Simulation summary

YOBr/HfNI heterobilayer
functional: r2SCAN+rVV10 with HSE06 band edges
remark: this method failed a lab check: barrier for holes
valence band offset of HfNI with respect to YOBr: 2.81 eV

MoSe$_2$/PtTeS heterobilayer
functional: r2SCAN+rVV10 with HSE06 band edges
remark: this method failed a lab check: barrier for holes
valence band offset of PtTeS with respect to MoSe$_2$: -0.697 eV

BN/In2Se3-oct heterobilayer
functional: r2SCAN+rVV10 with HSE06 band edges
remark: this method failed a lab check: barrier for holes
valence band offset of In$_2$Se$_3$-oct with respect to BN: -0.172 eV

WS$_2$/WSSe heterobilayer
functional: r2SCAN+rVV10 with HSE06 band edges
remark: this method failed a lab check: barrier for holes
valence band offset of WSSe with respect to WS$_2$: 0.607 eV

Mo$_{0.5}$W$_{0.5}$Te$_2$/GeH heterobilayer
functional: r2SCAN+rVV10 with HSE06 band edges
remark: this method failed a lab check: barrier for holes
valence band offset of GeH with respect to Mo$_{0.5}$W$_{0.5}$Te$_2$: -0.208 eV

Mg(OH)$_2$/WSSe heterobilayer
functional: r2SCAN+rVV10 with HSE06 band edges
remark: this method failed a lab check: barrier for holes
valence band offset of WSSe with respect to Mg(OH)$_2$: 0.475 eV

CaFI/HfSSe heterobilayer
functional: r2SCAN+rVV10 with HSE06 band edges
remark: this method failed a lab check: barrier for holes
valence band offset of HfSSe with respect to CaFI: 0.821 eV

SnSe$_2$/GaS heterobilayer
functional: r2SCAN+rVV10 with HSE06 band edges
remark: this method failed a lab check: barrier for holes
valence band offset of GaS with respect to SnSe$_2$: -0.313 eV